Computed values

revPBE+D3(BJ) predicts that a Vac_Se (q = 0) center (next to 2 Ge and 1 Sn) in GeSe₆Sn₂ (C2/m, #12) (27-atom simulation cell, with respect to the elemental phases) (remark: doubtful: it includes the strain energy of another functional's geometry) has a formation energy of 1.32 eV.

r2SCAN+rVV10 gives a Vac_O (q = 0) center (site 2 of 10) in O₅ScSiY (C2, #5) (32-atom simulation cell, with respect to the elemental phases) (remark: doubtful: it includes the strain energy of another functional's geometry) a formation energy of 7.06 eV.

revPBE predicts that an Al_Ga (q = 0) center in monoclinic AlGaO₃ (30-atom simulation cell, with respect to the elemental phases) (remark: doubtful: it includes the strain energy of another functional's geometry) has a formation energy of -2.85 eV.

DFT (PBE) gives a neutral N vacancy (next to 2 La and 4 Sc) in LaSc3N4 (Cmmm) (32-atom cell, from the pure elements) a formation energy of 2.05 eV.

r2SCAN+D4 predicts that a Vac_In (q = 0) center in GaInP₂ (P3m1, #156) (36-atom simulation cell, with respect to the elemental phases) (remark: doubtful) has a formation energy of 4.16 eV.

PBE+D3(BJ) predicts that a Vac_Hg (q = 0) center in HgMg₃O₄ (Cmmm, #65) (32-atom simulation cell, with respect to the elemental phases) (remark: doubtful: it includes the strain energy of another functional's geometry) has a formation energy of 2.93 eV.

PW91 gives a neutral C interstitial in Si4Ge3C (P-43m) (32-atom cell, from the pure elements) (remark: doubtful: it includes the strain energy of another functional's geometry) a formation energy of 1.95 eV.

SevenNet-l3i5 (machine-learned potential) gives a neutral Cu vacancy (site 1 of 2) in 4H-Cu (P63/mmc) (36-atom cell, from the pure elements) a formation energy of 1.02 eV.